First-principles data

Formula & System & Theory & Remark & Maximum harmonic wavenumber ν̃_max of the defect atoms, host held fixed [1/cm] & Bader charge q$_{Bader}$ of that Cl [e] \\
\hline
chlorine incorporated in place of oxygen in a low-density amorphous InGaZnO$_4$ network (mass density 4.75 g/cm³) & charge -1, as a chloride ion, with two electrons trapped near it, with Cl bonded to Zn at 2.21 Å & r2SCAN & a learned potential made the glass; the ion has left its site, so it's more like an interstitial near a neutral vacancy & 281 & -0.67 \\